Simulation summary

Calculations on C at the Σ5 symmetric tilt grain boundary on the (210) plane with [001] tilt axis in fcc Ag (site of lowest segregation energy, one solute atom per 0.75 nm²) with DFT-r2SCAN yield a shortest C-Ag distance from the solute of 2.23 Å, a Bader charge of the C solute of -0.75 e and a Voronoi volume of the C solute of 11.7 Å³.